First-principles data

Task: estimate the PET-OMat-S (machine-learned potential) result for rock salt MgTe.
Answer: energy difference ΔE with respect to the wurtzite phase 65.00 meV per atom

Task: estimate the PBEsol result for hexagonal BN (P63/mmc symmetry prior to optimization) (remark: doubtful: it includes the strain energy of another functional's geometry).
Answer: energy difference ΔE with respect to the wurtzite phase 17.37 meV per atom

Task: estimate the SevenNet-l3i5 (machine-learned potential) result for InN (P-6m2).
Answer: energy difference ΔE with respect to the wurtzite phase 512.8 meV per atom

Q: What does PBE+D3(BJ) give for CdTe (P3m1)?
A: The energy difference ΔE with respect to the wurtzite phase is 308.3 meV per atom.

Task: estimate the PBEsol result for CdS (P-6m2) (remark: doubtful: it includes the strain energy of another functional's geometry).
Answer: energy difference ΔE with respect to the wurtzite phase 292.8 meV per atom

Q: What does PET-OMAD-S+D3(BJ) (machine-learned potential) give for zinc-blende GaN (F-43m)?
A: The energy difference ΔE with respect to the wurtzite phase is 5.04 meV per atom.

Q: What does LDA give for BP (P-6m2) (remark: doubtful: it includes the strain energy of another functional's geometry)?
A: The energy difference ΔE with respect to the wurtzite phase is 1293 meV per atom.

Q: What does r2SCAN give for CdSe (P63/mmc)?
A: The energy difference ΔE with respect to the wurtzite phase is 138.9 meV per atom.

Q: What does Tersoff (force field) give for zinc blende ZnO?
A: The energy difference ΔE with respect to the wurtzite phase is 0.00 meV per atom.

Task: estimate the PBE result for zinc-blende SiGe (F-43m).
Answer: energy difference ΔE with respect to the wurtzite phase -13.33 meV per atom

Q: What does PW91 give for zinc-blende GaP (F-43m)?
A: The energy difference ΔE with respect to the wurtzite phase is -9.79 meV per atom.

Q: What does LDA give for ZnTe (R3m) (remark: doubtful: it includes the strain energy of another functional's geometry)?
A: The energy difference ΔE with respect to the wurtzite phase is -4.29 meV per atom.

Task: estimate the LDA result for AlN (F-43m).
Answer: energy difference ΔE with respect to the wurtzite phase 22.57 meV per atom

Q: What does PBE give for zinc-blende AlP (F-43m)?
A: The energy difference ΔE with respect to the wurtzite phase is -4.03 meV per atom.

Task: estimate the r2SCAN result for GaSb (P63/mmc) (remark: doubtful: it includes the strain energy of another functional's geometry).
Answer: energy difference ΔE with respect to the wurtzite phase 321.8 meV per atom

Q: What does LDA (VWN) give for anti-NiAs-type NbN (remark: doubtful: it includes the strain energy of another functional's geometry)?
A: The energy difference ΔE with respect to the wurtzite phase is -467.8 meV per atom.

Task: estimate the PBE result for MgO (P63/mmc) (remark: doubtful: it includes the strain energy of another functional's geometry).
Answer: energy difference ΔE with respect to the wurtzite phase 390.3 meV per atom

Q: What does PW91 give for BeO (F-43m) (remark: doubtful: it includes the strain energy of another functional's geometry)?
A: The energy difference ΔE with respect to the wurtzite phase is 5.66 meV per atom.

Task: estimate the PET-OMat-S+D3(BJ) (machine-learned potential) result for 15R-ZnS (R3m).
Answer: energy difference ΔE with respect to the wurtzite phase -1.59 meV per atom

Task: estimate the PBE result for cubic HgTe (F-43m).
Answer: energy difference ΔE with respect to the wurtzite phase -8.64 meV per atom

Task: estimate the PBE+rVV10L result for SiC (P3m1).
Answer: energy difference ΔE with respect to the wurtzite phase -2.77 meV per atom